We ran transition-state theory on optB88-vdW//r²SCAN+rVV10 on the reaction [CHO2]* + HfCp(NMe2)3 → NMe2* + [CHO2]Hf(C5H5)(NMe2)2* (HfCp(NMe2)3 = (cyclopentadienyl)tris(dimethylamido)hafnium) at a full inhibitor layer of HCOOH (bound by HCOOH → CHO2* + ½ H2; 7.6 per nm²) on clean Ru(0001) surface (at a gas pressure of 10 Pa, in a 1.57 nm² simulation cell) (remark: not checked against measurements; a surface atom is drawn up, over an unknown barrier; from a constrained structure, not a true saddle; its electronic state is in doubt; the final products' energy is unknown; with estimated vibrations) and found that its log10 of the net rate per site in s⁻¹, ignoring competing reactions (150 °C) is -40.6, its log10 of the net rate per site in s⁻¹, ignoring competing reactions (250 °C) is -34.2 and its log10 of the net rate per site in s⁻¹, ignoring competing reactions (350 °C) is -29.8. When the reaction O-[C3H9Si]* + HfI4 → O-HfI3* + [C3H9Si]I at a full inhibitor layer of (dimethylamino)trimethylsilane (bound by SiMe3(NMe2) + H* → SiC3H9* + C2H7N; 2.5 per nm²) on a-HfO₂ (6.7 OH/nm²) (at a gas pressure of 10 Pa, in a 1.19 nm² simulation cell) is calculated with transition-state theory on optB88-vdW//r²SCAN+rVV10 (remark: not checked against measurements; from a constrained structure, not a true saddle; one patch of a glass that a learned potential made; with estimated vibrations), the log10 of the net rate per site in s⁻¹, ignoring competing reactions (150 °C) is -1.2, the log10 of the net rate per site in s⁻¹, ignoring competing reactions (250 °C) is -1.4 and the log10 of the net rate per site in s⁻¹, ignoring competing reactions (350 °C) is -1.5. When the reaction O-[C3H9Si]* + Ru(EtCp)2 → O-Ru(EtCp)* + [C3H9Si]EtCp (Ru(EtCp)2 = bis(ethylcyclopentadienyl)ruthenium) at a full inhibitor layer of hexamethyldisilazane (bound by SiMe3(NHSiMe3) + H* → SiC3H9* + SiC3H11N; 2.8 per nm²), less one molecule per cell, on a-SiO₂ (4.1 OH/nm²) (at a gas pressure of 10 Pa, in a 1.45 nm² simulation cell) is calculated with transition-state theory on rev-vdW-DF2//r²SCAN+rVV10 (remark: not checked against measurements; a higher saddle may lie on the way; from a constrained structure, not a true saddle; one patch of a glass that a learned potential made; the separated products may be too high; the slab has a lower form; with estimated vibrations), the log10 of the net rate per site in s⁻¹, ignoring competing reactions (150 °C) is -42.3, the log10 of the net rate per site in s⁻¹, ignoring competing reactions (250 °C) is -34.8 and the log10 of the net rate per site in s⁻¹, ignoring competing reactions (350 °C) is -29.7. When the reaction Ta(NMe2)5 → Ta(NMe2)4* + NMe2* (Ta(NMe2)5 = pentakis(dimethylamido)tantalum) at a full inhibitor layer of (dimethylamino)trimethylsilane (bound by SiMe3(NMe2) → SiC5H14N* + ½ H2; 2.0 per nm²) on clean W(110) surface (at a gas pressure of 10 Pa, in a 1.48 nm² simulation cell) is calculated with transition-state theory on optB88-vdW//r²SCAN+rVV10 (remark: not checked against measurements; a product has no bond to the surface, and might desorb; the inhibitors move aside, over an unknown barrier; with estimated vibrations), the log10 of the net rate per site in s⁻¹, ignoring competing reactions (150 °C) is -29.4, the log10 of the net rate per site in s⁻¹, ignoring competing reactions (250 °C) is -25.0 and the log10 of the net rate per site in s⁻¹, ignoring competing reactions (350 °C) is -22.0. We ran transition-state theory on rev-vdW-DF2//r²SCAN+rVV10 on the reaction Ru(EtCp)2 → C14H17Ru* + H* (by C-H scission; Ru(EtCp)2 = bis(ethylcyclopentadienyl)ruthenium) at a full inhibitor layer of bis(dimethylamino)dimethylsilane (bound by SiMe2(NMe2)2 → SiC6H17N2* + ½ H2; 2.0 per nm²) on bare Mo(110) (1.54 nm² cell, gas at 10 Pa) (remark: not checked against measurements; an unconfirmed saddle; assumes that the H is carried off; the inhibitors move aside, over an unknown barrier; with estimated vibrations) and found that its log10 of the net rate per site in s⁻¹, ignoring competing reactions (150 °C) is -3.9, its log10 of the net rate per site in s⁻¹, ignoring competing reactions (250 °C) is -3.4 and its log10 of the net rate per site in s⁻¹, ignoring competing reactions (350 °C) is -3.1. We ran transition-state theory on rev-vdW-DF2//r²SCAN+rVV10 on the reaction RuO4 → RuO4* (in which the surface's Si-N bond parts) at a full inhibitor layer of octylphosphonic acid (bound by OctPO3H2 + NH2* → PC8H18O3* + NH3; 4.3 per nm²) on amorphous Si₃N₄ with surface densities of 4.3 NH₂ and 4.3 NH per nm² (at a gas pressure of 10 Pa, in a 1.16 nm² simulation cell) (remark: not checked against measurements; from a constrained structure, not a true saddle; its edge-sharing tetrahedra may be unusually reactive; one patch of a glass that a learned potential made; the final products' energy is unknown; the slab has a lower form; with estimated vibrations) and found that its log10 of the net rate per site in s⁻¹, ignoring competing reactions (150 °C) is -60.8, its log10 of the net rate per site in s⁻¹, ignoring competing reactions (250 °C) is -49.0 and its log10 of the net rate per site in s⁻¹, ignoring competing reactions (350 °C) is -41.0. When the reaction WCl5 → WCl4* + Cl* at a full inhibitor layer of acetic acid (bound by AcOH → C2H3O2* + ½ H2; 5.6 per nm²) on bare TiN(100) (1.78 nm² cell, gas at 10 Pa) is calculated with transition-state theory on optB88-vdW//r²SCAN+rVV10 (remark: not checked against measurements; a higher saddle may lie on the way; a product has no bond to the surface, and might desorb; each molecule is taken to wait as the bound ion; the adsorbed precursor is ionized, so this holds only at about one per cell; the product can fall back, so it assumes a further step that takes 1 s; with estimated vibrations), the log10 of the net rate per site in s⁻¹, ignoring competing reactions (250 °C) is -27.9, the log10 of the net rate per site in s⁻¹, ignoring competing reactions (400 °C) is -25.0 and the log10 of the net rate per site in s⁻¹, ignoring competing reactions (550 °C) is -23.2. We ran transition-state theory on optB88-vdW//r²SCAN+rVV10 on the reaction O-H* + Mo(MeCp)(CO)2(NO) → O-Mo(CO)2(NO)* + MeCpH (Mo(MeCp)(CO)2(NO) = dicarbonyl(methylcyclopentadienyl)(nitrosyl)molybdenum) at a full inhibitor layer of aniline (bound by aniline + OH* → C6H6N* + H2O; 4.5 per nm²) on a-Al₂O₃ (7.2 OH/nm²) (at a gas pressure of 10 Pa, in a 1.11 nm² simulation cell) (remark: not checked against measurements; from a constrained structure, not a true saddle; one patch of a glass that a learned potential made; the final products' energy is unknown; the slab has a lower form; with estimated vibrations) and found that its log10 of the net rate per site in s⁻¹, ignoring competing reactions (150 °C) is -85.1, its log10 of the net rate per site in s⁻¹, ignoring competing reactions (250 °C) is -69.2 and its log10 of the net rate per site in s⁻¹, ignoring competing reactions (350 °C) is -58.5.